DFT results

| Crystal | Space group | System | Method | Result | experiment |
|---|---|---|---|---|---|
| spinel Y2CdTe4 | - | - | r2SCAN+rVV10 | magnetization M 0.00 Bohr magnetons per atom | - |
| BaBiTeS2 | P21/c | - | r2SCAN+rVV10 | magnetization M 0.00 Bohr magnetons per atom | - |
| MnV2F6 | P42/mnm | - | r2SCAN+U | volume 12.7 Å³/atom | - |
| CdI2-type TiCl2 | - | bands: r2scan | constrained RPA (on r2SCAN's bands without spin) | partially screened Coulomb interaction U of the frontier d bands (cRPA) 4.7 eV; J_H (cRPA, frontier d bands) 0.41 eV; U_cRPA/W for the frontier d states 3.36; ratio of the intersite electron-transfer energy cost to the hopping-induced orbital broadening 2.35 | - |
| MnS2O7 | C2, no. 5 | - | r2SCAN+rVV10 | crystal density 3.03 g/cm³; atomization energy per atom 4.52 eV/atom | - |
| MoNiP | Pnma | - | r2SCAN | magnetization M 0.00 Bohr magnetons per atom | - |
| SmErCl6 | P-6, no. 174 | - | r2SCAN | volume 24.2 Å³/atom | - |
| chalcopyrite CuInS2 | I-42d | - | PBE | crystal density 4.61 g/cm³; atomization energy per atom 3.48 eV/atom; electronic DOS g(E_F) 0.00 per eV per atom | density 4.8 g/cm³ (roquesite, calculated from X-ray cell) |
| Li2RhF7 | P4_2/m, no. 84 | - | r2SCAN | magnetization M 0.00 Bohr magnetons per atom | - |
| La2MgZrO6 | P2_1/c, no. 14 | - | PBE | crystal density 6.00 g/cm³; energy relative to the most stable decomposition products 17 meV atom⁻¹; atomization energy per atom 6.79 eV/atom | - |
| Ca2VO3Cl | P4/nmm | - | r2SCAN | volume 14.3 Å³/atom | - |
| Pd2CrO5 | C2/m | - | r2SCAN | calculated smallest valence-to-conduction band separation at the same k-point 0.56 eV | - |
| KVBr3 | P2_1/c, no. 14 | - | r2SCAN | crystal density 3.68 g/cm³; energy relative to the most stable decomposition products -7 meV atom⁻¹; atomization energy per atom 3.48 eV/atom | - |
| Mn2WO6 | P6_322, no. 182 | - | r2SCAN+U+rVV10 | crystal density 6.41 g/cm³; energy relative to the most stable decomposition products 93 meV atom⁻¹ | - |
| ScHS | P-6m2, no. 187 | - | HSEsol | volume 12.0 Å³/atom | - |
| LaVO3 | R-3m, no. 166 | double counting: following, kelvin: 600 | PBEsol+DMFT at 600 K | magnetic-ion character at the poorer band edge in DMFT, set to 0 if gapless or if a wide band determines the gap 0.0 % | - |
| RbSrAs | P4/nmm | - | HSE06 | calculated band gap E_g 1.54 eV | - |
| BaZn2N2 | I4_1/amd, no. 141 | - | r2SCAN | formation energy -0.37 eV/atom | - |
| NaHgAs | P6_3/mmc, no. 194 | - | r2SCAN+rVV10 | crystal density 6.85 g/cm³; energy relative to the most stable decomposition products 23 meV atom⁻¹; atomization energy per atom 1.96 eV/atom; electronic DOS g(E_F) 0.04 per eV per atom | - |
| BaBe4F10 | I-4 | - | r2SCAN+rVV10 | crystal density 2.60 g/cm³; atomization energy per atom 5.34 eV/atom | - |
| Eu3BO6 | Cmc2_1, no. 36 | - | the free ion's multiplets | 300 K effective moment of the f-block ion in the free-ion limit 3.1 μ_B | - |
| HgCdO2 | Cm, no. 8 | - | PET-MAD, harmonic (on a structure that the potential relaxed and DFT didn't) | frequency of the softest zone-centre optic mode with a machine-learning interatomic potential (negative when imaginary) 9 cm^-1; ML-potential frequency of the top Gamma-point phonon excluding the LO shift 707 cm^-1; MLIP-predicted frequency of the softest cell-doubling mode (negative for an unstable mode) 5 cm^-1; imaginary soft-mode frequency from an ML potential (most negative value, 0 if none) 0 cm^-1; maximum phonon frequency (machine-learning potential) 707 cm^-1; ⟨ω_ph⟩ (ML potential) 244 cm^-1 | - |
| RbK3Pt2C4 | P3m1, no. 156 | - | r2SCAN+rVV10 | G-modulus 19 GPa; Young's modulus E 51 GPa | - |
| K2MoTeF5 | P-1, no. 2 | - | r2SCAN+U | crystal density 3.57 g/cm³; energy relative to the most stable decomposition products 78 meV atom⁻¹ | - |